First-principles data

* monoclinic HfO2 (P21/c), interstitial Ag, net spin 0 μB at charge +1 and 1 μB at charge 0: HSE06 (remark: one charge is never the lowest (negative U); the host also self-traps holes; such values missed their lab check) emission width at 0 K (hole capture at charge 0) 0.52 eV